DFT results

CaAuBi (P63mc), r2SCAN structure by r2SCAN + Boltzmann transport with a constant relaxation time (remark: this method missed its lab check on Hall coefficients for a constant mean free path; without dispersion, so weakly bound layers or chains may lie too far apart; its Fermi surface is small, so slight doping could change this greatly; the mean Hall coefficient's sign depends on the scattering that is assumed; so anisotropic that a polycrystal's value can lie far from the mean) → weak-field ordinary Hall coefficient at 295 K with the magnetic field along the a axis 17.1 ×10⁻¹⁰ m³/C, normal Hall coefficient at 295 K in a weak magnetic field parallel to c (negative for n-type conduction) -149 ×10⁻¹⁰ m³/C, ordinary ⟨RH⟩ (295 K, B → 0, orientation average) -38.4 ×10⁻¹⁰ m³/C
Nb2CS2 (R-3m), r2SCAN structure by PBEsol + Boltzmann transport with a constant mean free path (remark: the same calculation in r2SCAN missed its lab check; without dispersion, so weakly bound layers or chains may lie too far apart; the mean Hall coefficient's sign depends on the scattering that is assumed; so anisotropic that a polycrystal's value can lie far from the mean) → weak-field ordinary Hall coefficient at 295 K with the magnetic field along the a axis 0.674 ×10⁻¹⁰ m³/C, normal Hall coefficient at 295 K in a weak magnetic field parallel to c (negative for n-type conduction) -7.04 ×10⁻¹⁰ m³/C, ordinary ⟨RH⟩ (295 K, B → 0, orientation average) -1.90 ×10⁻¹⁰ m³/C
BaCdGe (P63/mmc), r2SCAN structure by PBEsol + Boltzmann transport with a constant relaxation time (remark: the same calculation in r2SCAN missed its lab check on Hall coefficients for a constant mean free path; the mean Hall coefficient's sign depends on the scattering that is assumed; so anisotropic that a polycrystal's value can lie far from the mean) → weak-field ordinary Hall coefficient at 295 K with the magnetic field along the a axis 79.9 ×10⁻¹⁰ m³/C, normal Hall coefficient at 295 K in a weak magnetic field parallel to c (negative for n-type conduction) 238 ×10⁻¹⁰ m³/C, ordinary ⟨RH⟩ (295 K, B → 0, orientation average) 133 ×10⁻¹⁰ m³/C
BaPd2As2 (P4/mmm), relaxed using the r2SCAN functional by r2SCAN + Boltzmann transport with a constant relaxation time (remark: this method missed its lab check on Hall coefficients for a constant mean free path) → weak-field ordinary Hall coefficient at 295 K with the magnetic field along the a axis 2.51 ×10⁻¹⁰ m³/C, normal Hall coefficient at 295 K in a weak magnetic field parallel to c (negative for n-type conduction) -0.659 ×10⁻¹⁰ m³/C, ordinary ⟨RH⟩ (295 K, B → 0, orientation average) 1.45 ×10⁻¹⁰ m³/C
Sr3Al2Ge2 (Immm), r2SCAN structure, axes a < b < c by r2SCAN + SOC + Boltzmann transport with a constant relaxation time (remark: the same calculation in r2SCAN missed its lab check on Hall coefficients for a constant mean free path; so anisotropic that a polycrystal's value can lie far from the mean) → weak-field ordinary Hall coefficient at 295 K with the magnetic field along the a axis 7.72 ×10⁻¹⁰ m³/C, ordinary Hall coefficient R0 at 295 K in a weak field parallel to b (negative for electron-like carriers) 0.938 ×10⁻¹⁰ m³/C, normal Hall coefficient at 295 K in a weak magnetic field parallel to c (negative for n-type conduction) 5.77 ×10⁻¹⁰ m³/C, ordinary ⟨RH⟩ (295 K, B → 0, orientation average) 4.81 ×10⁻¹⁰ m³/C
SrPtSb (P-6m2) by PBEsol + Boltzmann transport with electron-phonon scattering (remark: the same calculation in r2SCAN missed its lab check on Hall coefficients for a constant mean free path; without dispersion, so weakly bound layers or chains may lie too far apart; so anisotropic that a polycrystal's value can lie far from the mean) → weak-field ordinary Hall coefficient at 295 K with the magnetic field along the a axis 2.30 ×10⁻¹⁰ m³/C, normal Hall coefficient at 295 K in a weak magnetic field parallel to c (negative for n-type conduction) 5.78 ×10⁻¹⁰ m³/C, ordinary ⟨RH⟩ (295 K, B → 0, orientation average) 3.46 ×10⁻¹⁰ m³/C, Hall mobility μH limited by electron-phonon scattering (T = 295 K, from orientationally averaged quantities) 13 cm2/V·s
Pd5B2 (C2/c), r²SCAN geometry, b < c < a setting by r2SCAN + Boltzmann transport with a constant mean free path (remark: this method missed its lab check; a component's sign depends on the scattering that is assumed; the bands' parts of the mean Hall coefficient nearly cancel, so unequal scattering could change even its sign) → ordinary ⟨RH⟩ (295 K, B → 0, orientation average) 0.712 ×10⁻¹⁰ m³/C
Zr3Cu4Si4 (Immm), r2SCAN structure, axes a < b < c by r2SCAN + Boltzmann transport with a constant mean free path (remark: this method missed its lab check) → weak-field ordinary Hall coefficient at 295 K with the magnetic field along the a axis -1.50 ×10⁻¹⁰ m³/C, ordinary Hall coefficient R0 at 295 K in a weak field parallel to b (negative for electron-like carriers) 3.11 ×10⁻¹⁰ m³/C, normal Hall coefficient at 295 K in a weak magnetic field parallel to c (negative for n-type conduction) 6.04 ×10⁻¹⁰ m³/C, ordinary ⟨RH⟩ (295 K, B → 0, orientation average) 2.55 ×10⁻¹⁰ m³/C
YPd2In (Fm-3m), relaxed using the r2SCAN functional by LAK + Boltzmann transport with a constant relaxation time (remark: the same calculation in r2SCAN missed its lab check on Hall coefficients for a constant mean free path; the lattice has imaginary phonons at 295 K in one or more functionals; the mean Hall coefficient's sign depends on the scattering that is assumed) → weak-field ordinary Hall coefficient at 295 K 0.041 ×10⁻¹⁰ m³/C
VRh (P4/mmm), r2SCAN structure by HSE06 + Boltzmann transport with a constant relaxation time (remark: the same calculation in r2SCAN missed its lab check on Hall coefficients for a constant mean free path; the lattice has imaginary phonons at 295 K in one or more functionals) → weak-field ordinary Hall coefficient at 295 K with the magnetic field along the a axis 1.37 ×10⁻¹⁰ m³/C, normal Hall coefficient at 295 K in a weak magnetic field parallel to c (negative for n-type conduction) 1.21 ×10⁻¹⁰ m³/C, ordinary ⟨RH⟩ (295 K, B → 0, orientation average) 1.31 ×10⁻¹⁰ m³/C
Ca3Ir4Ge4 (I-43m), relaxed using the r2SCAN functional by r2SCAN + Boltzmann transport with a constant mean free path (remark: this method missed its lab check; the bands' parts of the mean Hall coefficient nearly cancel, so unequal scattering could change even its sign) → weak-field ordinary Hall coefficient at 295 K -2.03 ×10⁻¹⁰ m³/C
β-Ta2H, r2SCAN-relaxed structure, a < b < c by HSE06 + Boltzmann transport with a constant relaxation time (remark: the same calculation in r2SCAN missed its lab check on Hall coefficients for a constant mean free path) → weak-field ordinary Hall coefficient at 295 K with the magnetic field along the a axis 1.66 ×10⁻¹⁰ m³/C, ordinary Hall coefficient R0 at 295 K in a weak field parallel to b (negative for electron-like carriers) 0.832 ×10⁻¹⁰ m³/C, normal Hall coefficient at 295 K in a weak magnetic field parallel to c (negative for n-type conduction) 0.222 ×10⁻¹⁰ m³/C, ordinary ⟨RH⟩ (295 K, B → 0, orientation average) 0.903 ×10⁻¹⁰ m³/C
OsAl (Pm-3m), relaxed using the r2SCAN functional by r2SCAN + SOC + Boltzmann transport with a constant relaxation time (remark: the same calculation in r2SCAN missed its lab check on Hall coefficients for a constant mean free path) → weak-field ordinary Hall coefficient at 295 K 1.46 ×10⁻¹⁰ m³/C
B11 TiCu by r2SCAN + Boltzmann transport with electron-phonon scattering (remark: this method missed its lab check on Hall coefficients for a constant mean free path) → weak-field ordinary Hall coefficient at 295 K with the magnetic field along the a axis 0.137 ×10⁻¹⁰ m³/C, normal Hall coefficient at 295 K in a weak magnetic field parallel to c (negative for n-type conduction) 0.692 ×10⁻¹⁰ m³/C, ordinary ⟨RH⟩ (295 K, B → 0, orientation average) 0.322 ×10⁻¹⁰ m³/C, Hall mobility μH limited by electron-phonon scattering (T = 295 K, from orientationally averaged quantities) 1.7 cm2/V·s
ScAgSn (P-62m), relaxed using the r2SCAN functional by PBEsol + Boltzmann transport with a constant mean free path (remark: the same calculation in r2SCAN missed its lab check; so anisotropic that a polycrystal's value can lie far from the mean) → weak-field ordinary Hall coefficient at 295 K with the magnetic field along the a axis -8.61 ×10⁻¹⁰ m³/C, normal Hall coefficient at 295 K in a weak magnetic field parallel to c (negative for n-type conduction) 46.5 ×10⁻¹⁰ m³/C, ordinary ⟨RH⟩ (295 K, B → 0, orientation average) 9.77 ×10⁻¹⁰ m³/C
LuNiGe (Pnma), r2SCAN structure, axes b < a < c by PBEsol + Boltzmann transport with a constant mean free path (remark: the same calculation in r2SCAN missed its lab check; so anisotropic that a polycrystal's value can lie far from the mean) → weak-field ordinary Hall coefficient at 295 K with the magnetic field along the a axis 3.72 ×10⁻¹⁰ m³/C, ordinary Hall coefficient R0 at 295 K in a weak field parallel to b (negative for electron-like carriers) 1.20 ×10⁻¹⁰ m³/C, normal Hall coefficient at 295 K in a weak magnetic field parallel to c (negative for n-type conduction) 2.22 ×10⁻¹⁰ m³/C, ordinary ⟨RH⟩ (295 K, B → 0, orientation average) 2.38 ×10⁻¹⁰ m³/C
NiAs-type IrSn, relaxed using the r2SCAN functional by r2SCAN + SOC + Boltzmann transport with a constant mean free path (remark: the same calculation in r2SCAN missed its lab check; a component's sign depends on the scattering that is assumed) → weak-field ordinary Hall coefficient at 295 K with the magnetic field along the a axis -0.865 ×10⁻¹⁰ m³/C, normal Hall coefficient at 295 K in a weak magnetic field parallel to c (negative for n-type conduction) -0.706 ×10⁻¹⁰ m³/C, ordinary ⟨RH⟩ (295 K, B → 0, orientation average) -0.812 ×10⁻¹⁰ m³/C
Li2AuGa (F-43m), relaxed using the r2SCAN functional by r2SCAN + SOC + Boltzmann transport with a constant mean free path (remark: the same calculation in r2SCAN missed its lab check) → weak-field ordinary Hall coefficient at 295 K 0.564 ×10⁻¹⁰ m³/C
Bi2Ge3Te6 (R3m), relaxed using the r2SCAN functional by HSE06 + Boltzmann transport with a constant mean free path (remark: the same calculation in r2SCAN missed its lab check; without dispersion, so weakly bound layers or chains may lie too far apart; its Fermi surface is small, so slight doping could change this greatly; it has a gap, or nearly one, in some functional, so may be no metal; this method found a gap on its coarse mesh, which may be false; a component's sign depends on the scattering that is assumed) → weak-field ordinary Hall coefficient at 295 K with the magnetic field along the a axis -839 ×10⁻¹⁰ m³/C, normal Hall coefficient at 295 K in a weak magnetic field parallel to c (negative for n-type conduction) -24.8 ×10⁻¹⁰ m³/C, ordinary ⟨RH⟩ (295 K, B → 0, orientation average) -568 ×10⁻¹⁰ m³/C
L21 Pd2ZrAl, relaxed using the r2SCAN functional by PBEsol + Boltzmann transport with a constant relaxation time (remark: the same calculation in r2SCAN missed its lab check on Hall coefficients for a constant mean free path; the lattice has imaginary phonons at 295 K in one or more functionals) → weak-field ordinary Hall coefficient at 295 K 0.357 ×10⁻¹⁰ m³/C
SrNiGe (Pnma), r2SCAN-relaxed structure, b < a < c by LAK + Boltzmann transport with a constant relaxation time (remark: the same calculation in r2SCAN missed its lab check on Hall coefficients for a constant mean free path; so anisotropic that a polycrystal's value can lie far from the mean) → weak-field ordinary Hall coefficient at 295 K with the magnetic field along the a axis -0.632 ×10⁻¹⁰ m³/C, ordinary Hall coefficient R0 at 295 K in a weak field parallel to b (negative for electron-like carriers) -1.25 ×10⁻¹⁰ m³/C, normal Hall coefficient at 295 K in a weak magnetic field parallel to c (negative for n-type conduction) -3.48 ×10⁻¹⁰ m³/C, ordinary ⟨RH⟩ (295 K, B → 0, orientation average) -1.78 ×10⁻¹⁰ m³/C
MgNi3B2 (P6422), relaxed using the r2SCAN functional by LAK + Boltzmann transport with a constant relaxation time (remark: the same calculation in r2SCAN missed its lab check on Hall coefficients for a constant mean free path; so anisotropic that a polycrystal's value can lie far from the mean) → weak-field ordinary Hall coefficient at 295 K with the magnetic field along the a axis 24.7 ×10⁻¹⁰ m³/C, normal Hall coefficient at 295 K in a weak magnetic field parallel to c (negative for n-type conduction) -8.98 ×10⁻¹⁰ m³/C, ordinary ⟨RH⟩ (295 K, B → 0, orientation average) 13.5 ×10⁻¹⁰ m³/C
K3Au5Pb (Imma), r²SCAN geometry, a < c < b setting by PBEsol + Boltzmann transport with a constant mean free path (remark: the same calculation in r2SCAN missed its lab check; a component's sign depends on the scattering that is assumed; so anisotropic that a polycrystal's value can lie far from the mean) → weak-field ordinary Hall coefficient at 295 K with the magnetic field along the a axis -49.9 ×10⁻¹⁰ m³/C, ordinary Hall coefficient R0 at 295 K in a weak field parallel to b (negative for electron-like carriers) -8.59 ×10⁻¹⁰ m³/C, normal Hall coefficient at 295 K in a weak magnetic field parallel to c (negative for n-type conduction) -32.3 ×10⁻¹⁰ m³/C, ordinary ⟨RH⟩ (295 K, B → 0, orientation average) -30.3 ×10⁻¹⁰ m³/C
Ti2Sn3 (Cmce), r²SCAN geometry, a < c < b setting by r2SCAN + SOC + Boltzmann transport with a constant mean free path (remark: the same calculation in r2SCAN missed its lab check; the mean Hall coefficient's sign depends on the scattering that is assumed; so anisotropic that a polycrystal's value can lie far from the mean) → weak-field ordinary Hall coefficient at 295 K with the magnetic field along the a axis 10.7 ×10⁻¹⁰ m³/C, ordinary Hall coefficient R0 at 295 K in a weak field parallel to b (negative for electron-like carriers) 4.56 ×10⁻¹⁰ m³/C, normal Hall coefficient at 295 K in a weak magnetic field parallel to c (negative for n-type conduction) -4.17 ×10⁻¹⁰ m³/C, ordinary ⟨RH⟩ (295 K, B → 0, orientation average) 3.69 ×10⁻¹⁰ m³/C